GGA-PBEsol predicts that a 2D form of AsSbSe$_3$ has a minimum optical phonon frequency ω$_{min}$ at the Γ point (imaginary modes negative) of 56.84 cm^-1.

PET-MAD-S 1.6 (machine-learned potential) gives SnSiGe2 (Pmm2) a minimum optical phonon frequency ω$_{min}$ at the Γ point (imaginary modes negative) of 76.57 cm^-1.

PET-OMat-S (machine-learned potential) gives hexagonal K$_3$Mo$_2$O$_7$I (P6$_3$/mmc) a minimum optical phonon frequency ω$_{min}$ at the Γ point (imaginary modes negative) of 17.11 cm^-1.

SevenNet-0 (machine-learned potential) predicts that orthorhombic ordered Ba$_{0.5}$Sr$_{0.5}$Ti$_{0.5}$Zr$_{0.5}$O$_3$ (Pmmm) has a minimum optical phonon frequency ω$_{min}$ at the Γ point (imaginary modes negative) of -301.8 cm^-1.

PET-MAD-S 1.6 (machine-learned potential) gives orthorhombic ordered Hf$_{0.5}$Ti$_{0.5}$NiSn (Pmn2$_1$) a minimum optical phonon frequency ω$_{min}$ at the Γ point (imaginary modes negative) of 77.54 cm^-1.

GGA-PBEsol predicts that InGaN2 (P3m1) (-1% biaxial strain in the (10-10) plane) has a minimum optical phonon frequency ω$_{min}$ at the Γ point (imaginary modes negative) of 102.7 cm^-1.

PET-MAD-S 1.6 (machine-learned potential) predicts that SnGeO4 (Cmmm) (-3% uniaxial strain along [001]) has a minimum optical phonon frequency ω$_{min}$ at the Γ point (imaginary modes negative) of 112.6 cm^-1.

GGA-PBEsol gives a sheet of ThTe2I2 a minimum optical phonon frequency ω$_{min}$ at the Γ point (imaginary modes negative) of 29.74 cm^-1.

PET-OMat-S (machine-learned potential) gives orthorhombic nickel monosilicide (Pnma) a minimum optical phonon frequency ω$_{min}$ at the Γ point (imaginary modes negative) of 156.6 cm^-1.

MACE-MPA-0 (machine-learned potential) gives Mg2ZrTiO6 (I4/m) a minimum optical phonon frequency ω$_{min}$ at the Γ point (imaginary modes negative) of -272.8 cm^-1.

MACE-MPA-0 (machine-learned potential) predicts that perovskite-type LaRh$_3$B (+2.25% strain along [001], no Poisson relaxation) has a minimum optical phonon frequency ω$_{min}$ at the Γ point (imaginary modes negative) of 91.64 cm^-1.

SevenNet-l3i5 (machine-learned potential) predicts that orthorhombic ordered Sr$_{0.5}$Ca$_{0.5}$H$_2$ (Pmn2$_1$) has a minimum optical phonon frequency ω$_{min}$ at the Γ point (imaginary modes negative) of 77.65 cm^-1.

SCAN predicts that β-LiAl (Fd-3m) (remark: doubtful) has a minimum optical phonon frequency ω$_{min}$ at the Γ point (imaginary modes negative) of -252.0 cm^-1.

PBE+D3(BJ) predicts that tetragonal Ca$_2$ZnAs$_2$ (I4/mmm) has a minimum optical phonon frequency ω$_{min}$ at the Γ point (imaginary modes negative) of 34.56 cm^-1.

PET-OMat-S+D3(BJ) (machine-learned potential) predicts that rhombohedral ordered Sc$_{0.5}$In$_{0.5}$N (R$\bar{3}$m) has a minimum optical phonon frequency ω$_{min}$ at the Γ point (imaginary modes negative) of 143.4 cm^-1.

GFN1-xTB (tight binding) predicts that rhombohedral B$_2$NP (R3m) (+2% (0001) biaxial strain, out-of-plane dimension fixed) has a minimum optical phonon frequency ω$_{min}$ at the Γ point (imaginary modes negative) of 282.0 cm^-1.